At the a collision-limit estimate on ωB97M-V//PBE0-D3(BJ) level, the gas-phase reaction Nb(NEt2)5 → Nb(NEt2)4 + NEt2 (remark: not checked against measurements) shows a log10 of an upper bound on the high-pressure rate constant in s⁻¹ (200 °C) of 2.1, a log10 of an upper bound on the high-pressure rate constant in s⁻¹ (300 °C) of 5.5 and a log10 of an upper bound on the high-pressure rate constant in s⁻¹ (400 °C) of 7.9.
At the a collision-limit estimate on CCSD(T)//PBE0-D3(BJ) level, the gas-phase reaction Ta(NEt)Me3 → Ta(NEt)Me2 + Me (remark: not checked against measurements) shows a log10 of an upper bound on the high-pressure rate constant in s⁻¹ (200 °C) of -19.2, a log10 of an upper bound on the high-pressure rate constant in s⁻¹ (300 °C) of -12.7 and a log10 of an upper bound on the high-pressure rate constant in s⁻¹ (400 °C) of -8.2.
According to a collision-limit estimate on r²SCAN-D4//PBE0-D3(BJ), the gas-phase reaction Ta(nPr)F4 → TaF4 + nPr (remark: not checked against measurements) has a log10 of an upper bound on the high-pressure rate constant in s⁻¹ (200 °C) of -9.4, a log10 of an upper bound on the high-pressure rate constant in s⁻¹ (300 °C) of -4.3 and a log10 of an upper bound on the high-pressure rate constant in s⁻¹ (400 °C) of -0.8.
According to a collision-limit estimate on r²SCAN-D4//PBE0-D3(BJ), the gas-phase reaction [Y(iBu)3]2 → 2 Y(iBu)3 (remark: not checked against measurements) has a log10 of an upper bound on the high-pressure rate constant in s⁻¹ (200 °C) of -0.4, a log10 of an upper bound on the high-pressure rate constant in s⁻¹ (300 °C) of 3.3 and a log10 of an upper bound on the high-pressure rate constant in s⁻¹ (400 °C) of 6.0.
According to a collision-limit estimate on ωB97M-V//PBE0-D3(BJ), the gas-phase reaction AlMe2I → AlMeI + Me (remark: not checked against measurements) has a log10 of an upper bound on the high-pressure rate constant in s⁻¹ (200 °C) of -20.6, a log10 of an upper bound on the high-pressure rate constant in s⁻¹ (300 °C) of -13.9 and a log10 of an upper bound on the high-pressure rate constant in s⁻¹ (400 °C) of -9.2.
According to a collision-limit estimate on r²SCAN-D4//PBE0-D3(BJ), the gas-phase reaction [Sc(OiPr)3]2 → 2 Sc(OiPr)3 (remark: not checked against measurements) has a log10 of an upper bound on the high-pressure rate constant in s⁻¹ (200 °C) of -7.1, a log10 of an upper bound on the high-pressure rate constant in s⁻¹ (300 °C) of -1.8 and a log10 of an upper bound on the high-pressure rate constant in s⁻¹ (400 °C) of 1.9.
According to a collision-limit estimate on CCSD(T)//PBE0-D3(BJ), the gas-phase reaction AlEt3(NH2Me) → AlEt3 + MeNH2 (remark: not checked against measurements) has a log10 of an upper bound on the high-pressure rate constant in s⁻¹ (200 °C) of 5.8, a log10 of an upper bound on the high-pressure rate constant in s⁻¹ (300 °C) of 8.0 and a log10 of an upper bound on the high-pressure rate constant in s⁻¹ (400 °C) of 9.5.
According to a collision-limit estimate on CCSD(T)//PBE0-D3(BJ), the gas-phase reaction TiCp(OMe)3 → TiCp(OMe)2 + OMe (remark: not checked against measurements) has a log10 of an upper bound on the high-pressure rate constant in s⁻¹ (200 °C) of -20.7, a log10 of an upper bound on the high-pressure rate constant in s⁻¹ (300 °C) of -13.8 and a log10 of an upper bound on the high-pressure rate constant in s⁻¹ (400 °C) of -8.9.
At the a collision-limit estimate on CCSD(T)//PBE0-D3(BJ) level, the gas-phase reaction MgCp(nPr) → MgCp + nPr (remark: not checked against measurements) shows a log10 of an upper bound on the high-pressure rate constant in s⁻¹ (200 °C) of -9.1, a log10 of an upper bound on the high-pressure rate constant in s⁻¹ (300 °C) of -4.2 and a log10 of an upper bound on the high-pressure rate constant in s⁻¹ (400 °C) of -0.9.
According to a collision-limit estimate on PBE0-D3(BJ), the gas-phase reaction TeCl(NCO) → TeCl + NCO (remark: not checked against measurements; spin-orbit coupling is treated only roughly) has a log10 of an upper bound on the high-pressure rate constant in s⁻¹ (200 °C) of -10.0, a log10 of an upper bound on the high-pressure rate constant in s⁻¹ (300 °C) of -5.3 and a log10 of an upper bound on the high-pressure rate constant in s⁻¹ (400 °C) of -2.0.
At the a collision-limit estimate on ωB97M(2)//PBE0-D3(BJ) level, the gas-phase reaction TiBr4 → TiBr3 + Br (remark: not checked against measurements) shows a log10 of an upper bound on the high-pressure rate constant in s⁻¹ (200 °C) of -18.0, a log10 of an upper bound on the high-pressure rate constant in s⁻¹ (300 °C) of -11.8 and a log10 of an upper bound on the high-pressure rate constant in s⁻¹ (400 °C) of -7.5.
According to a collision-limit estimate on PBE0-D3(BJ), the gas-phase reaction Fe(CO)4(PMe3) → Fe(CO)3(PMe3) + CO (remark: not checked against measurements; a ground state's spin is unsure) has a log10 of an upper bound on the high-pressure rate constant in s⁻¹ (200 °C) of 0.6, a log10 of an upper bound on the high-pressure rate constant in s⁻¹ (300 °C) of 4.0 and a log10 of an upper bound on the high-pressure rate constant in s⁻¹ (400 °C) of 6.4.